the reaction Ta(N(CH3)2)3(NH2)* → Ta(N(CH3)2)2(NH2)* + N(CH3)2* on N-terminated ε-TaN(10-11) by rev-vdW-DF2 → transition-state Ta–N bond length for the bond being broken 3.48 angstrom, imaginary frequency of the transition state (magnitude, rigid slab) 33 1/cm, net adsorbate charge at the transition state from Bader analysis -0.46 e, zero-point energy correction to the forward activation energy -0.08 eV